Computed values

1. Mo(110) with a (2×1) overlayer of 0.5 ML O in threefold hollow sites, bis(ethylcyclopentadienyl)ruthenium adsorbed on a full inhibitor layer of (dimethylamino)trimethylsilane (bound by SiMe3(NMe2) → SiC3H9* + C2H6N*; 1.1 per nm²), at a gas pressure of 10 Pa, in a 1.82 nm² simulation cell: transition-state theory on rev-vdW-DF2//r2SCAN+rVV10 (remark: not checked against measurements; with estimated vibrations) log10 of the equilibrium fractional coverage of the molecular (non-dissociated) precursor state at 250 °C, ignoring its reactions -7.6
2. bare W(110), reaction SiH3(NSi2H6) → SiH2(NSi2H6)* + H* at a full inhibitor layer of aniline (bound by aniline → C6H6N* + ½ H2; 2.7 per nm²), 1.48 nm² cell: r2SCAN+rVV10 (remark: not checked against measurements; the inhibitors move aside, over an unknown barrier) reaction energy before product desorption, relative to the separated reactants -2.54 eV
3. dried amorphous SiO2, with strained, exposed Si and 1.4 free OH per nm², reaction [C2H6N]* + Ru(EtCp)2 → EtCp* + [C2H6N]Ru(EtCp) (Ru(EtCp)2 = bis(ethylcyclopentadienyl)ruthenium) at a full inhibitor layer of (dimethylamino)trimethylsilane (bound by SiMe3(NMe2) → SiC3H9* + C2H6N*; 0.7 per nm²), 1.45 nm² cell: rev-vdW-DF2//r2SCAN+rVV10 (remark: not checked against measurements; one patch of a glass that a learned potential made; the slab has a lower form) reaction energy before product desorption, relative to the separated reactants 2.12 eV, overall reaction energy, separated reactants to separated products 2.95 eV
4. a-Al₂O₃ (7.2 OH nm⁻²) holding the O-Ru(C₅H₅)* left by the reaction of bis(cyclopentadienyl)ruthenium with O-H*, which releases cyclopentadiene, reaction Ru(C5H5)* + H2 → RuH* + CpH, at a gas pressure of 10 Pa, in a 1.11 nm² simulation cell: transition-state theory on optB88-vdW//r2SCAN+rVV10 (remark: not checked against measurements; a bond of the adsorbed molecule is much longer than in the gas; a lower path may exist; one patch of a glass that a learned potential made; the slab has a lower form; with estimated vibrations) log10(k/s⁻¹) from the adsorbed state at 250 °C 1.5